| Formula | Space group | System | measured | Theory | Remark | Electron affinity [eV] |
|---|---|---|---|---|---|---|
| BN | P-6m2 | nanosheet, 4 layers | BN (cubic, F-43m): electron affinity = -0.3 eV | r2SCAN+rVV10 | doubtful | 1.22 |